DFT results

formula  symmetry  system  theory  result
monoclinic Br₄Cl₆Mg₄Ru  No. 12  -  HSE  theoretical band gap 3.1 eV
rhombohedral Co₂CsNaP₄S₄Zr₆  No. 166  -  r²SCAN  shear modulus 50 GPa; Young's modulus 127 GPa
Nb2Ge  Pnma  dilute Ru solute  r²SCAN  heat of solution of Ru on Nb's site 0.83 eV; heat of solution of Ru on Nb's site at saturation 1.34 eV; change of volume by one atom of Ru on Nb's site -4.8 Å³
rhombohedral C₂Ta₂Ti  No. 166  (0001) surface  r²SCAN  surface energy 3.1 J/m²